Calculated properties

According to r²SCAN, Li2ThSnSe4 in P2/m (-3% biaxial strain in the (001) plane) has a V/N of 24.0 Å³/atom.
At the PBEsol level, TiZrC in R-3m, rhombohedral shows a N(E) within ~0.2 eV of EF of 0.543 states/eV per atom, an orientationally averaged unscreened plasma frequency of 3.520 eV, an ωp (basal plane) of 3.893 eV, an unscreened plasma frequency along c of 2.619 eV, a ρ0λ averaged over transport directions of 15.66 10⁻¹⁶ Ω m² and a resistivity–mean free path product in the basal plane of 13.00 10⁻¹⁶ Ω m².
According to PBEsol, Pb3S2Se in P4/mmm, tetragonal has a V/N of 26.6 Å³/atom.
At the SCAN level, FeRu3Al4 in P4/mmm, tetragonal (same cell size and shape as FeNi3Al4) shows a net magnetization of 0.11 μB per atom.
At the HSE06+BSE level, CaTiF6 in Fm-3m, cubic shows a binding energy E_bind of the lowest momentum-direct exciton of 3.778 eV, a spectral position of the lowest-energy bright exciton of 4.525 eV and a RI at 589 nm (incl. excitons) of 1.563.
According to r2SCAN+rVV10, Hf2Ge in I4/mcm has a ΔEf of -0.75 eV atom⁻¹.
At the PBEsol level, LaIrSb in I4_1md, tetragonal shows a resistivity ρ at 300 K of 109.5 uOhm cm.
According to PET-OMat-S (machine-learned potential), LaAu4Sb in F-43m, cubic has a longitudinal wave speed cL in a polycrystal of 2.827 km s⁻¹, a transverse acoustic velocity vT in polycrystalline form of 0.747 km s⁻¹ and a Debye temperature from elastic constants of 90.41 K.